Task: estimate the HSE06 hybrid DFT result for Al on La's site in hexagonal La2O3 (space group P-3m1) (charge -1, spin 1/2, about Cs symmetry, nucleus: La with 7 O at 2.34 to 2.88 Å, 3.74 Å from the atom with the most spin) (remark: hardly checked against measurements for such a metal; the cell is far too small for this state; the orbital term is left out, and may be large; the isotropic part lacks core polarization).
Answer: lanthanum-139 principal hyperfine constant closest to zero 24.2 MHz, intermediate-magnitude principal value of the ¹³⁹La hyperfine tensor 28.1 MHz and eigenvalue of the ¹³⁹La hyperfine interaction tensor with the largest absolute value 42.0 MHz